First-principles data

| Compound | System | Method | Remark | Electrons donated by the defect to the electrode (Bader) | Shortest distance between Hf atoms across the vacancy [Å] |
|---|---|---|---|---|---|
| oxygen vacancy in TiN(111)/a-HfO2/TiN(111) stack (+5.2 O/nm²) | 3.6 Å from the electrode's outer plane at interface 1, in the amorphous HfO2, at a site bonded to 4 Hf, 8.6×10¹³ per cm² | r2SCAN | one site in one model | 0.11 | 3.05 |